Calculated properties

| Formula | System | Functional | Remark | Isotropic ¹⁷O hyperfine constant a_iso [MHz] | Principal ¹⁷O hyperfine coupling constant of smallest magnitude [MHz] | Principal ¹⁷O HFCC (middle in magnitude) [MHz] | Largest-magnitude principal value of the ¹⁷O hyperfine tensor [MHz] |
|---|---|---|---|---|---|---|---|
| amorphous oxide with a metal composition of In:Ga:Zn = 1:1:4 | O atom (neighbours Ga at 1.84 Å (which has 4 O), Zn at 1.91 Å (4 O), Zn at 1.98 Å (4 O); 2.44 Å from the defect) at interstitial H (charge 0; as H on metal; nearest metals Zn at 1.7 Å, Zn at 1.8 Å, Ga at 3.1 Å, Ga at 3.2 Å and Zn at 3.7 Å) | r²SCAN | a learned potential made the glass; the structure isn't a minimum in HSE06; this form is never the stable one in HSE06 | -36.6 | -18.0 | -18.1 | -73.6 |
| InGaZnO₄ in a low-density amorphous state at 4.75 g/cm³ | O atom (neighbours Ga at 1.85 Å (which has 4 O), In at 2.09 Å (4 O), In at 2.39 Å (6 O); 3.19 Å from the defect) at an O vacancy (charge +1; the missing O was bonded to 3 In; nearest metals In at 2.0 Å, In at 2.3 Å, In at 2.4 Å, Ga at 3.3 Å and Ga at 3.7 Å) | r²SCAN | not checked against measurements; a learned potential made the glass; this form is never the stable one in HSE06 | -47.2 | -30.3 | -30.4 | -81.0 |
| a-GaZnO (Ga:Zn = 1:5) | O atom (neighbours Zn at 1.83 Å (which has 3 O), Zn at 1.89 Å (4 O), Zn at 1.94 Å (4 O), Zn at 2.25 Å (5 O); 2.66 Å from the defect) at interstitial H (charge 0; as H on metal; nearest metals Zn at 1.7 Å, Zn at 1.8 Å, Zn at 3.0 Å, Zn at 3.1 Å and Zn at 3.3 Å) | r²SCAN | a learned potential made the glass; this form is never the stable one in HSE06 | -19.9 | 4.7 | 5.0 | -69.4 |
| a-InGaO (In:Ga = 1:1) | O atom (neighbours Ga at 1.95 Å (which has 5 O), Ga at 1.96 Å (5 O), In at 2.11 Å (5 O); H at 2.26 Å; 2.26 Å from the defect) at interstitial H (charge 0; as H on metal; nearest metals In at 1.9 Å, Ga at 2.3 Å, In at 2.5 Å, Ga at 2.9 Å and In at 3.1 Å) | HSE06 on r²SCAN geometries | a learned potential made the glass; the structure isn't a minimum in HSE06; this form is never the stable one in HSE06 | -47.0 | -12.0 | -12.0 | -118 |
| amorphous oxide with a metal composition of In:Ga:Zn = 1:2:1 | O atom (neighbours Zn at 1.97 Å (which has 4 O), Zn at 2.00 Å (4 O), In at 2.14 Å (4 O), In at 2.21 Å (6 O); 3.53 Å from the defect) at an O vacancy holding one H (charge 0; as H on metal; the missing O was bonded to 2 In, 1 Ga and 1 Zn; nearest metals In at 1.7 Å, Zn at 1.9 Å, Ga at 2.5 Å, In at 2.7 Å and Zn at 3.9 Å) | HSE06 on r²SCAN geometries | not checked against measurements; a learned potential made the glass; this form is never the stable one in HSE06 | -30.3 | -24.7 | -24.9 | -41.4 |
| a-GaZnO (Ga:Zn = 1:1) | O atom (neighbours Ga at 1.83 Å (which has 3 O), Ga at 2.01 Å (5 O), Ga at 2.01 Å (5 O); 2.84 Å from the defect) at an O vacancy (charge +1; the missing O was bonded to 1 Ga and 2 Zn; nearest metals Ga at 1.6 Å, Zn at 1.8 Å, Zn at 2.3 Å, Ga at 3.1 Å and Ga at 3.5 Å) | LAK on r²SCAN geometries | not checked against measurements; a learned potential made the glass; this form is never the stable one in HSE06 | -26.9 | -17.0 | -17.5 | -46.3 |
| amorphous In-Ga oxide (In:Ga = 1:2) | O atom (neighbours Ga at 1.82 Å (which has 4 O), Ga at 1.98 Å (5 O), In at 2.11 Å (5 O); 2.43 Å from the defect) at an O vacancy (charge +1; the missing O was bonded to 1 In and 2 Ga; nearest metals Ga at 1.8 Å, Ga at 2.0 Å, In at 2.3 Å, In at 3.3 Å and Ga at 3.5 Å) | LAK on r²SCAN geometries | not checked against measurements; a learned potential made the glass; it may ionize in a larger cell; this form is never the stable one in HSE06 | -80.7 | -71.7 | -72.6 | -97.9 |
| amorphous oxide with a metal composition of In:Ga:Zn = 2:1:1 | O atom (neighbours Zn at 2.07 Å (which has 4 O), In at 2.16 Å (4 O), In at 2.21 Å (6 O), In at 2.24 Å (6 O); 3.97 Å from the defect) at an O vacancy holding one H (charge 0; as H on metal; the missing O was bonded to 3 In and 1 Zn; nearest metals In at 1.8 Å, Zn at 2.1 Å, In at 2.2 Å, In at 2.4 Å and Ga at 3.3 Å) | r²SCAN | not checked against measurements; a learned potential made the glass; it may ionize in a larger cell; this form is never the stable one in HSE06 | -31.5 | -24.8 | -24.8 | -44.8 |
| amorphous In-Ga oxide (In:Ga = 3:1) | O atom (neighbours Ga at 1.93 Å (which has 5 O), In at 2.08 Å (4 O), In at 2.24 Å (6 O), In at 2.30 Å (5 O); 2.91 Å from the defect) at an O vacancy (charge +1; the missing O was bonded to 3 In; nearest metals In at 2.1 Å, In at 2.3 Å, In at 2.4 Å, In at 2.8 Å and Ga at 3.7 Å) | r²SCAN | not checked against measurements; a learned potential made the glass; it may ionize in a larger cell; this form is never the stable one in HSE06 | -66.4 | -54.9 | -55.4 | -88.9 |
| Ga₂O₃ with an amorphous structure | O atom (neighbours Ga at 1.85 Å (which has 3 O), Ga at 1.91 Å (5 O), Ga at 1.95 Å (5 O); 2.91 Å from the defect) at an O vacancy (charge +1; the missing O was bonded to 3 Ga; nearest metals Ga at 1.7 Å, Ga at 2.0 Å, Ga at 2.3 Å, Ga at 3.1 Å and Ga at 3.6 Å) | r²SCAN | not checked against measurements; a learned potential made the glass; this form is never the stable one in HSE06 | -51.8 | -40.2 | -40.4 | -74.8 |
| amorphous oxide with a metal composition of In:Ga:Zn = 4:1:1 | O atom (neighbours Ga at 1.80 Å (which has 3 O), Zn at 1.95 Å (4 O), In at 2.19 Å (6 O); 1.92 Å from the defect) at an O vacancy holding one H (charge 0; as H on metal; the missing O was bonded to 2 In, 1 Ga and 1 Zn; nearest metals Zn at 2.0 Å, In at 2.3 Å, In at 2.3 Å, Ga at 2.3 Å and Ga at 3.3 Å) | r²SCAN | not checked against measurements; a learned potential made the glass; it may ionize in a larger cell; this form is never the stable one in HSE06 | -47.9 | -36.4 | -36.7 | -70.6 |
| a-InZnO (In:Zn = 1:1) | O atom (neighbours In at 2.10 Å (which has 6 O), In at 2.12 Å (4 O), In at 2.18 Å (6 O); 3.3 Å from the defect) at an O vacancy (charge +1; the missing O was bonded to 2 In and 2 Zn; nearest metals Zn at 1.9 Å, In at 2.0 Å, In at 2.1 Å, Zn at 2.3 Å and Zn at 3.1 Å) | r²SCAN | not checked against measurements; a learned potential made the glass; it may ionize in a larger cell; this form is never the stable one in HSE06 | -33.5 | -24.1 | -24.4 | -52.0 |
| a-InZnO (In:Zn = 1:2) | O atom (neighbours Zn at 1.94 Å (which has 4 O), Zn at 1.95 Å (4 O), Zn at 2.02 Å (4 O), In at 2.30 Å (4 O); 3.5 Å from the defect) at an O vacancy (charge +1; the missing O was bonded to 1 In and 3 Zn; nearest metals In at 2.2 Å, Zn at 2.4 Å, Zn at 2.5 Å, Zn at 2.6 Å and Zn at 3.3 Å) | r²SCAN | not checked against measurements; a learned potential made the glass; the structure isn't a minimum in HSE06; it may ionize in a larger cell; this form is never the stable one in HSE06 | -63.8 | -52.0 | -52.1 | -87.4 |
| amorphous oxide with a metal composition of In:Ga:Zn = 1:3:6 | O atom (neighbours Ga at 1.86 Å (which has 3 O), Zn at 2.01 Å (5 O), Zn at 2.05 Å (4 O), Zn at 2.20 Å (4 O); 1.71 Å from the defect) at an O vacancy holding one H (charge 0; as H on metal; the missing O was bonded to 1 Ga and 3 Zn; nearest metals Zn at 1.5 Å, Ga at 2.1 Å, Zn at 2.6 Å, Zn at 3.1 Å and Ga at 3.2 Å) | HSE06 on r²SCAN geometries | not checked against measurements; a learned potential made the glass; this form is never the stable one in HSE06 | -31.2 | -14.6 | -14.9 | -64.3 |
| amorphous oxide with a metal composition of In:Ga:Zn = 1:3:2 | O atom (neighbours Ga at 1.84 Å (which has 4 O), Ga at 1.87 Å (3 O), Ga at 1.93 Å (5 O); 2.26 Å from the defect) at an O vacancy (charge +1; the missing O was bonded to 1 Ga and 3 Zn; nearest metals Zn at 1.4 Å, Ga at 1.6 Å, Ga at 3.2 Å, Zn at 3.2 Å and Ga at 3.6 Å) | HSE06 on r²SCAN geometries | not checked against measurements; a learned potential made the glass; this form is never the stable one in HSE06 | -45.7 | -33.8 | -34.0 | -69.5 |
| amorphous oxide with a metal composition of In:Ga:Zn = 5:1:3 | O atom (neighbours Zn at 1.87 Å (which has 3 O), Zn at 2.01 Å (4 O), In at 2.16 Å (5 O), In at 2.34 Å (6 O); 3.56 Å from the defect) at an O vacancy (charge +1; the missing O was bonded to 2 In, 1 Ga and 1 Zn; nearest metals Ga at 1.8 Å, Zn at 2.0 Å, In at 2.5 Å, In at 3.0 Å and Ga at 3.5 Å) | HSE06 on r²SCAN geometries | not checked against measurements; a learned potential made the glass; this form is never the stable one in HSE06 | -21.6 | -10.6 | -10.7 | -43.5 |
| amorphous oxide with a metal composition of In:Ga:Zn = 3:1:1 | O atom (neighbours In at 2.04 Å (which has 4 O), In at 2.20 Å (5 O), In at 2.36 Å (5 O), In at 2.47 Å (6 O); 2.14 Å from the defect) at an O vacancy (charge +1; the missing O was bonded to 2 In and 1 Ga; nearest metals In at 1.7 Å, Ga at 2.0 Å, In at 2.3 Å, In at 3.0 Å and In at 3.4 Å) | LAK on r²SCAN geometries | not checked against measurements; a learned potential made the glass; it may ionize in a larger cell; this form is never the stable one in HSE06 | -66.0 | -57.6 | -58.1 | -82.4 |
| a-InGaO (In:Ga = 1:5) | O atom (neighbours Ga at 1.86 Å (which has 4 O), Ga at 1.87 Å (3 O), Ga at 1.99 Å (4 O); 3.68 Å from the defect) at an O vacancy holding one H (charge 0; as H on metal; the missing O was bonded to 1 In and 2 Ga; nearest metals In at 1.9 Å, Ga at 2.0 Å, Ga at 2.3 Å, Ga at 3.2 Å and Ga at 3.6 Å) | LAK on r²SCAN geometries | not checked against measurements; a learned potential made the glass; this form is never the stable one in HSE06 | -84.0 | -68.0 | -68.0 | -116 |
| amorphous Ga-Zn oxide (Ga:Zn = 1:2) | O atom (neighbours Ga at 1.87 Å (which has 4 O), Ga at 1.95 Å (6 O), Zn at 2.06 Å (4 O), Zn at 2.08 Å (4 O); 3.28 Å from the defect) at an O vacancy (charge +1; the missing O was bonded to 2 Ga and 1 Zn; nearest metals Zn at 1.8 Å, Ga at 1.9 Å, Ga at 2.3 Å, Zn at 2.8 Å and Ga at 3.4 Å) | LAK on r²SCAN geometries | not checked against measurements; a learned potential made the glass; it may ionize in a larger cell; this form is never the stable one in HSE06 | -39.5 | -32.7 | -32.9 | -53.1 |
| amorphous In-Ga-Zn oxide (In:Ga:Zn = 3:2:1) | O atom (neighbours In at 2.06 Å (which has 6 O), In at 2.07 Å (4 O), In at 2.21 Å (6 O); 3.05 Å from the defect) at an O vacancy holding one H (charge 0; as H on metal; the missing O was bonded to 2 In, 1 Ga and 1 Zn; nearest metals Ga at 1.9 Å, In at 2.4 Å, Zn at 2.5 Å, In at 2.6 Å and In at 3.6 Å) | LAK on r²SCAN geometries | not checked against measurements; a learned potential made the glass; it may ionize in a larger cell; this form is never the stable one in HSE06 | -48.2 | -33.8 | -34.4 | -76.5 |
| amorphous oxide with a metal composition of In:Ga:Zn = 2:3:1 | O atom (neighbours Ga at 1.82 Å (which has 3 O), Ga at 2.10 Å (5 O), In at 2.30 Å (5 O), In at 2.35 Å (6 O); 3.01 Å from the defect) at an O vacancy (charge +1; the missing O was bonded to 1 In and 2 Ga; nearest metals Ga at 1.8 Å, In at 2.1 Å, Ga at 2.6 Å, Ga at 3.4 Å and Ga at 3.7 Å) | LAK on r²SCAN geometries | not checked against measurements; a learned potential made the glass; this form is never the stable one in HSE06 | -41.6 | -30.9 | -31.7 | -62.3 |
| amorphous oxide with a metal composition of In:Ga:Zn = 3:1:2 | O atom (neighbours Zn at 2.04 Å (which has 5 O), Zn at 2.05 Å (5 O), In at 2.12 Å (3 O), In at 2.20 Å (6 O); 2.85 Å from the defect) at an O vacancy holding one H (charge 0; as H on metal; the missing O was bonded to 3 In; nearest metals In at 2.0 Å, In at 2.2 Å, In at 2.4 Å, Zn at 3.4 Å and Zn at 3.5 Å) | r²SCAN | not checked against measurements; a learned potential made the glass; it may ionize in a larger cell; this form is never the stable one in HSE06 | -45.6 | -36.9 | -37.1 | -62.6 |
| amorphous oxide with a metal composition of In:Ga:Zn = 1:1:2 | O atom (neighbours Zn at 1.96 Å (which has 3 O), Zn at 2.02 Å (4 O), In at 2.19 Å (6 O), Ga at 2.23 Å (6 O), In at 2.37 Å (4 O); 3.15 Å from the defect) at an O vacancy holding one H (charge 0; as H on metal; the missing O was bonded to 2 Ga and 1 Zn; nearest metals In at 1.9 Å, Zn at 2.2 Å, Ga at 2.7 Å, In at 3.0 Å and Ga at 3.1 Å) | HSE06 on r²SCAN geometries | not checked against measurements; a learned potential made the glass; it may ionize in a larger cell; this form is never the stable one in HSE06 | -106 | -88.0 | -88.0 | -142 |
| a-GaZnO (Ga:Zn = 5:1) | O atom (neighbours Ga at 1.84 Å (which has 4 O), Ga at 1.87 Å (5 O), Ga at 1.96 Å (3 O); 2.93 Å from the defect) at an O vacancy holding one H (charge 0; as H on metal; the missing O was bonded to 3 Ga; nearest metals Ga at 1.8 Å, Ga at 2.0 Å, Ga at 2.1 Å, Ga at 3.2 Å and Ga at 3.4 Å) | HSE06 on r²SCAN geometries | not checked against measurements; a learned potential made the glass; it may ionize in a larger cell; this form is never the stable one in HSE06 | -140 | -132 | -133 | -155 |
| amorphous oxide with a metal composition of In:Ga:Zn = 1:4:1 | O atom (neighbours Ga at 1.81 Å (which has 4 O), Ga at 1.84 Å (4 O), Ga at 2.27 Å (4 O); 2.72 Å from the defect) at an O vacancy holding one H (charge 0; as H on metal; the missing O was bonded to 2 Ga and 1 Zn; nearest metals Ga at 1.8 Å, Ga at 2.0 Å, Zn at 2.1 Å, Ga at 2.9 Å and Ga at 3.6 Å) | r²SCAN | not checked against measurements; a learned potential made the glass; it may ionize in a larger cell; this form is never the stable one in HSE06 | -137 | -130 | -131 | -149 |
| a-InGaO (In:Ga = 2:1) | O atom (neighbours Ga at 1.97 Å (which has 5 O), In at 2.09 Å (6 O), In at 2.10 Å (5 O); 3.15 Å from the defect) at an O vacancy (charge +1; the missing O was bonded to 3 In; nearest metals In at 1.9 Å, In at 2.1 Å, In at 2.3 Å, In at 3.4 Å and In at 3.4 Å) | LAK on r²SCAN geometries | not checked against measurements; a learned potential made the glass; this form is never the stable one in HSE06 | -57.2 | -44.5 | -44.9 | -82.2 |
| amorphous In-Zn oxide (In:Zn = 5:1) | O atom (neighbours In at 2.12 Å (which has 4 O), In at 2.23 Å (4 O), In at 2.25 Å (6 O), In at 2.33 Å (6 O); 2.53 Å from the defect) at an O vacancy (charge +1; the missing O was bonded to 3 In and 1 Zn; nearest metals In at 1.7 Å, Zn at 2.4 Å, In at 2.7 Å, In at 2.9 Å and In at 2.9 Å) | r²SCAN | not checked against measurements; a learned potential made the glass; it may ionize in a larger cell; this form is never the stable one in HSE06 | -63.5 | -54.9 | -55.3 | -80.3 |
| amorphous Ga-Zn oxide (Ga:Zn = 2:1) | O atom (neighbours Ga at 1.84 Å (which has 4 O), Ga at 1.89 Å (3 O), Ga at 2.06 Å (5 O); 2.91 Å from the defect) at an O vacancy (charge +1; the missing O was bonded to 2 Ga and 1 Zn; nearest metals Zn at 1.6 Å, Ga at 1.7 Å, Ga at 2.7 Å, Ga at 3.2 Å and Ga at 3.5 Å) | LAK on r²SCAN geometries | not checked against measurements; a learned potential made the glass; this form is never the stable one in HSE06 | -33.6 | -16.8 | -17.2 | -66.9 |